Task: estimate the r2SCAN+rVV10 result for Na3BeH5 (I4/mcm, No. 140) (remark: the crystal is unstable).
Answer: energy to give off H2 0.98 eV per molecule

Q: What does r2SCAN give for Ti4H5 (P-42m, No. 111) (remark: the crystal is unstable)?
A: The energy to give off H2 is 1.41 eV per molecule.

Q: What does r2SCAN give for Ba2MgH6 (P-3m1, No. 164)?
A: The energy to give off H2 is 1.31 eV per molecule and the mass that the first step gives off as H2 is 0.72 %.

Task: estimate the r2SCAN result for SrNiH6 (R-3m, No. 166).
Answer: energy to give off H2 -0.02 eV per molecule and mass that the first step gives off as H2 1.32 %

Task: estimate the r2SCAN result for Rb2SrBe2H8 (R-3m, No. 166) (remark: the crystal is unstable).
Answer: energy to give off H2 0.70 eV per molecule

Q: What does r2SCAN give for MgNi3H6 (R3, No. 146) (remark: the crystal is unstable)?
A: The energy to give off H2 is -0.15 eV per molecule.

Q: What does r2SCAN give for Li2MgH4 (Pbam, No. 55) (remark: the crystal is unstable)?
A: The energy to give off H2 is 0.66 eV per molecule.

Q: What does r2SCAN give for NaLaMgH6 (P3) (remark: the crystal is unstable)?
A: The energy to give off H2 is 0.74 eV per molecule.